Simulation summary

monoclinic Zn2Be2Se3S in Cm, No. 8 by DD-RSH-CAM => theoretical energy band gap 4.01 eV
ScAgGa in P-6m2, +0.75% uniaxial strain along [1-100] by HISS => theoretical energy band gap 0.00 eV
hexagonal InPd2Au3 in P-6m2, No. 187 by HSEsol => theoretical energy band gap 0.00 eV
tetragonal Al2AsSb in I-42d, No. 122 by DD-r2SCANH => theoretical energy band gap 1.94 eV
stannite ZnCu2SiTe4, under biaxial strain of +2.4% in the (100) plane by DFT (PBEsol) (remark: doubtful: the gap is so narrow that the bands may be crossed or inverted) => theoretical energy band gap 0.08 eV; vs measured: unstrained ZnCu2SiTe4 (stannite, I-42m): band gap = 1.47 eV (300 K, direct)
rhombohedral Al4Ga3As7 in R3m, No. 160 by HISS+SOC => theoretical energy band gap 2.11 eV
cubic Ti3MgN in Pm-3m, No. 221 by PBEsol+DMFT => theoretical energy band gap 0.00 eV
trigonal GaB2P2Sb in P3m1, No. 156, at a pressure of 5 GPa by DFT (PBEsol) => theoretical energy band gap 0.00 eV
monoclinic KHI2 in C2/c, No. 15 by HSE06 hybrid DFT => theoretical energy band gap 4.68 eV
tetragonal SnMg2SrSi in I4mm, No. 107 by HSE06 hybrid DFT => theoretical energy band gap 0.00 eV
tetragonal Ni2P in I4/mcm, No. 140, at a pressure of 8 GPa by DFT (PBEsol) => theoretical energy band gap 0.00 eV; vs measured: Ni2P (P-62m) at ambient pressure: band gap = 0 eV (metallic, no gap)
orthorhombic AlIn2As3 in C2221, No. 20 by HSE06 hybrid DFT => theoretical energy band gap 1.15 eV